DFT results

The Cr interstitial in β-MoSi2 (in the growth that favours it most, with chemical potentials relative to the elements of -0.08 eV for Cr) was studied in r²SCAN with HSE06 band edges (remark: an unsure finite-size correction; a lower state may be missing; not checked against measurements), where its defect formation enthalpy with the Fermi energy at midgap equals 6.45 eV.
A surface O atom (bonded to 3 Mo, and to Hf of the adsorbate; 0.2 Å above the adsorbate-free surface's top heavy atom; one of 2 alike) beside intact adsorbed HfI4 on Mo(110), with half a layer of O in threefold hollows (2×1) (coverage 0.89 per nm²) was studied in PBEsol ΔSCF on r²SCAN+rVV10 geometries (remark: its lab check passed, but had no case like this), where its O 1s core-level binding energy relative to EF (calibrated against one experimental peak) equals 531.21 eV.
Within LAK + Boltzmann transport with a constant mean free path, Ge2 Rh2 Y1 in I4/mmm (r2SCAN structure) (remark: the same calculation in r2SCAN missed its lab check) is found to have a single-band carrier concentration at 295 K from the absolute value of the mean RH of 1.86 ×10²² cm⁻³ and a Hall mobility per nm of mean free path at 295 K of 2.01 cm² V⁻¹ s⁻¹.
a pair of neutral Mn and Bi atoms in vacuum (lowest electronic state found, spin-unrestricted) was studied in scalar-relativistic MP2 (remark: unlike r2SCAN's), where its net number of unpaired electrons at 0.7 Å equals 0.00 and its net number of unpaired electrons at 1.8 Å equals 2.
Within r²SCAN on r²SCAN+rVV10 geometries, a free-standing (110) film of 6 cation layers cut from tetragonal (P42/nmc) HfO2 (indexed on a 3.6 × 3.6 × 5.2 Å cell, with 2 × (O replaced by NH) on each face per 26 Å² cell) (remark: not checked against measurements; it may have no barrier to the lower form; the bare film was held to its symmetry; only metastable) is found to have a reaction energy ΔE per replacement of O with NH on the pristine film, consuming NH3 and releasing H2O (negative if favourable) of 1.018 eV.
Within r²SCAN+rVV10, AlMe2Cl adsorbed on Co(0001), with a full layer of H in fcc hollows (coverage 1.19 per nm², intact) (remark: not checked against measurements) is found to have an Ead with ½ E([AlMe2Cl]2) as the gas-phase reference of 0.13 eV.
a freestanding (011)-oriented ZrO2 thin film 8 cation layers thick, cut from the ferroelectric orthorhombic Pca2_1 phase (polar axis c, with 2 × (OH⁻ added on the positive face and H⁺ added on the negative face) per 38 Å² cell) was studied in PBEsol on r²SCAN+rVV10 geometries (remark: not checked against measurements), where its bulk energy difference ΔE, parent phase minus monoclinic (P21/c) phase equals 52.3 meV per cation.
Within HSE06 on r²SCAN geometries, a Zn atom (bonded to 4 O at 1.90 to 2.09 Å) in amorphous In-Ga-Zn oxide (In:Ga:Zn = 5:1:3) (defect-free, quenched sample 1) (remark: such values missed their lab check; a learned potential made the glass) is found to have a ⁶⁷Zn quadrupolar coupling constant C_Q of -29.8 MHz.
An N atom (bonded to 3 Si at 1.70 to 1.84 Å; 1.7 Å from the defect's centre; 1.3 Å into the amorphous Si3N4 from the interface) at a Si dangling bond (backed by three N) (charge +1; 2.5 Å into the amorphous Si3N4 from the interface) in a stack of SiO2 on Si3N4 (model 2) was studied in HSE06 ΔSCF (remark: atoms' shifts narrowly missed their lab check; one small model of the interface), where its N 1s CLS vs. mean BE inside defect-free a-Si3N4 equals 1.78 eV.
gaseous tBuNH2 (name: tert-butylamine) was studied in PBE0-D3(BJ)//ωB97X-D3(BJ), where its IE_v equals 9.10 eV and its IP_ad equals 8.35 eV.
An In atom (bonded to 7 O; 3.92 Å from the defect) at interstitial H (charge +1; as a hydroxyl; nearest metals Zn at 2.3 Å, In at 2.3 Å, Zn at 2.4 Å, Ga at 2.7 Å and Zn at 3.0 Å) in amorphous In-Ga-Zn oxide (In:Ga:Zn = 2:1:3) was studied in HSE06 on r²SCAN geometries (remark: such values missed their lab check, which had only other elements; a learned potential made the glass; the sign means little, as η is near 1), where its QCC C_Q for In-115 equals 179 MHz.
the gas-phase dissociative ionization e⁻ + Hf(NMe2)3(OMe) → Hf(NMe2)2(OMe)⁺ + NMe2 + 2 e⁻ was studied in B2GP-PLYP-D3(BJ)//ωB97X-D3(BJ) (remark: not checked against measurements), where its 0 K thermochemical threshold energy equals 9.54 eV.
Interstitial sulfur atom at the 71° 1/2⟨111⟩ dislocation (mixed character) in W in Im-3m (Burgers vector 1/2⟨111⟩, line along ⟨111⟩, glide plane (110), one defect per 8.2 Å of line) was studied in RPBE on PBEsol geometries (remark: the same calculation in r2SCAN missed its lab check), where its binding energy to the dislocation (positive = attractive) equals 5.88 eV.
Trichloro(cyclopentadienyl)hafnium adsorbed on a full inhibitor layer of acetic acid (bound by AcOH → C2H3O2* + ½ H2; 7.6 per nm²) on clean Ru(0001) (1.57 nm² cell, gas at 10 Pa) was studied in transition-state theory on r²SCAN+rVV10 (remark: not checked against measurements; with estimated vibrations), where its log10 of the equilibrium site occupancy (fraction of sites) by the intact molecule at 250 °C, neglecting reactions equals -10.4.
Within spin-polarized r²SCAN+rVV10 on geometries relaxed without spin, a polar tetragonal (P4mm) PbTiO3(001) slab between the (001) faces of two short-circuited platinum electrodes (13 cation planes thick, ending in TiO2, fcc Pt strained to fit the film, abrupt single-domain model) (remark: the same calculation in HSE06 missed its lab check; a band edge is near the Fermi level in r2SCAN+rVV10, so carriers may spill into the film) is found to have an electron Schottky barrier height with polarization pointing away from the interface of 0.80 eV, an electron Schottky barrier height with polarization pointing toward the interface of 0.27 eV, a depth of the valence-band maximum below the electrode Fermi level (P away from the interface) of 1.22 eV and a Schottky barrier for holes ΦBp (P toward the contact) of 1.75 eV.
Within transition-state theory on optB88-vdW//r²SCAN+rVV10, the reaction MoO2Cl2 → MoO2Cl* + Cl* at a full inhibitor layer of ethanol (bound by EtOH → C2H5O* + ½ H2; 4.2 per nm²), less one molecule per cell, on clean Pt(111) (1.67 nm² cell, gas at 10 Pa) (remark: not checked against measurements; a lower path may exist; from a constrained structure, not a true saddle; the product can fall back, so it assumes a further step that takes 1 s; the top may be a constrained point on the way into the layer; with estimated vibrations) is found to have a log10 of the net turnover frequency in s⁻¹ at 250 °C, neglecting competing reactions of -4.9, a log10 of the net turnover frequency in s⁻¹ at 400 °C, neglecting competing reactions of -6.7 and a log10 of the net turnover frequency in s⁻¹ at 550 °C, neglecting competing reactions of -7.8.